First-principles data

Q: What does DFT-PBEsol give for AgCuIn4 (space group I422, #97)?
A: The lattice constant a is 6.773 Å and the lattice constant c is 5.347 Å.

Q: What does DFT-PBEsol give for ordered PbMo0.5W0.5O4 (space group I-4, #82)?
A: The bulk modulus is 75 GPa.

Q: What does DFT-PBE give for the (100) surface of SnPb2Ge3 (space group I-4m2) (6.7 Å film)?
A: The mean distance to the nearest neighbour is 2.772 Å, the distance between the film's outermost nuclei is 5.305 Å and the shortest distance between two atoms is 2.704 Å.

Q: What does revPBE give for the (0001) surface of beta-molybdenum disilicide (space group P6_222, #180) (11.0 Å slab) (remark: doubtful: it includes the strain energy of another functional's geometry)?
A: The surface energy is 1.88 J/m2.

Q: What does DFT (LDA) give for ordered Sn0.25Si0.25Ge0.5 (space group P-4m2, #115)?
A: The transverse speed of sound in a polycrystal is 3.025 km/s and the elastic Debye temperature is 347.2 K.

Q: What does HSE06@PBE give for the (11-20) surface of ordered MgS0.5Se0.5 (space group R-3m, #166) (9.4 Å slab)?
A: The calculated smallest direct gap is 2.054 eV.

Task: estimate the DFT-PBE result for a neutral vacancy on the Co sublattice (V(Co)) (next to 2 Co, 2 Pt and 6 Si) in Co2PdPtSi4 (space group Pm, #6) (32 atoms per supercell, pure elements as reference) (remark: doubtful: it includes the strain energy of another functional's geometry).
Answer: defect formation energy 1.82 eV

Task: estimate the DFT (r2SCAN) result for Cs3RbF4 (space group Pm-3m).
Answer: calculated widest gap near the Fermi level 6.001 eV and calculated gap between filled and empty levels 6.001 eV

Q: What does DFT (r2SCAN) give for Hf4CoIr3Sb4 (space group P-43m)?
A: The lattice constant a is 6.232 Å.

Task: estimate the DFT (r2SCAN) result for As substituting for In (site 2 of 2) in AuSn2In2 (space group C222) (8.33% As).
Answer: density of states within about 0.4 eV of the Fermi level 0.389 states/eV per atom

Task: estimate the rev-vdW-DF2 result for MnBi2S4 (space group R-3m).
Answer: net moment 0.71 μB/atom

Q: What does DFT-PBE give for a neutral P-on-Al antisite (next to 1 As and 3 P) in GaAl5AsP5 (space group Pmm2) (24-atom cell)?
A: The largest spin moment on one atom is 0.010 μB.